First-principles data

We ran DFT-r2SCAN on a suspended (110)-oriented film, 4.91 nm in thickness, of Mo (#229) (22 atomic layers thick, [1-1-1] transport at 300 K, states projected onto atom-centered spheres) and found that its share of the ballistic conductance (layer 1 from the top) is 7.2 %, its share of the ballistic conductance (layer 2 from the top) is 3.9 %, its share of the ballistic conductance (layer 3 from the top) is 4.2 %, its share of the ballistic conductance (layer 4 from the top) is 4.2 %, its share of the ballistic conductance (layer 5 from the top) is 4.2 % and its share of the ballistic conductance (layer 6 from the top) is 4.3 %.
When C on O's site next to C on O's site in α-Al2O3 (R-3c) (charge -1, spin 1/2, about C1 symmetry, nucleus: C with 1 C at 1.59 Å and 3 Al at 1.94 to 1.99 Å, part of the defect and with the most spin) is calculated with DD-PBE0 on HSE06 geometries, the isotropic ¹³C hyperfine coupling a is 55.1 MHz, the axial ¹³C hyperfine coupling b (A∥ = a + 2b) is 50.5 MHz and the net spin on the atom (in its Voronoi cell) is 0.536 electrons.